Simulation summary

When BaCaZnSe3 (Cmcm) is calculated with TPSSh, the calculated largest E$_g$ near the Fermi energy is 2.563 eV and the calculated ε(lowest unoccupied) − ε(highest occupied) is 2.563 eV.
When a nanosheet of WNb$_2$S$_5$Se (Cm) (layer count 2) is calculated with r²SCAN (remark: doubtful), the work function Φ is 6.15 eV.
When the (100) surface of Pd$_2$RhFe$_3$ (Cmmm) (7.5 Å thin film) is calculated with MS1, the work function Φ is 4.54 eV.
We ran PBEsol on Pb on the Sn site in Sn$_2$Ca$_5$Sb (Fmmm) (sublattice concentration 1/8) and found that its substitution energy E$_{sub}$ is 0.37 eV.